First-principles data

formula & symmetry & system & theory & theoretical E$_{gap}$ [eV] & experiment \\
\hline
GaAl$_{3}$Eu & I4mm & - & DFT (PBE) & 0.00 & - \\
PbAl$_{2}$GeI$_{2}$ & P3m1 & isolated sheet, 1 monolayer & PBE+D3(BJ) & 0.00 & - \\
wurtzite aluminum arsenide & - & (10$\bar{1}$0) slab, 14.0 Å thick film & HSE03 & 2.01 & bulk AlAs (cubic, F-43m): band gap = 2.16 eV (indirect) \\
Pb$_{4}$S$_{3}$Se & R$\bar{3}$m & (10$\bar{1}$0) slab, 6.2 Å thick film & hybrid DFT (HSE06) & 0.82 & - \\
InAl$_{3}$Ga$_{4}$N$_{8}$ & R$\bar{3}$m & - & DFT (PBE) & 1.16 & - \\
Bi$_{2}$Ca & Cmcm & (010) slab, 8.4 Å thick film & DFT (PBE) & 0.00 & bulk Bi2Ca (Cmcm): band gap = 0 eV (a metal, no gap) \\
GeSiO$_{4}$ & Cmmm & - & PBEsol+D3(BJ) & 2.85 & - \\
GeSSe & P3m1 & isolated sheet, 1 monolayer & hybrid DFT (HSE06) & 0.75 & - \\
SnRb$_{4}$S$_{4}$ & P$\bar{4}$3m & - & DFT (PBE) & 2.02 & - \\
NbTaRu$_{2}$Ba$_{4}$O$_{12}$ & I4/mmm & - & DFT (r2SCAN) & 0.00 & - \\
MoHfN$_{2}$O$_{2}$ & C2/m & (001) slab, 13.0 Å thick film & DFT (r2SCAN) & 1.46 & - \\
Lu4O3S3 & Pm & - & DFT (PBEsol) & 2.06 & - \\
ellisite (Tl$_{3}$AsS$_{3}$) & - & - & GLLB-SC & 2.19 & - \\
PbO (lead(II) oxide) & Pmn2$_{1}$ & - & HSE06@PBE & 2.59 & PbO (tetragonal, P4/nmm): band gap = 1.9 eV (indirect) \\
Mo$_{2}$WTa$_{3}$ & Amm2 & - & DFT (PBEsol) & 0.00 & - \\
Mg$_{2}$SnO$_{4}$ (magnesium orthostannate) & Pbam & - & HSE03 & 4.11 & - \\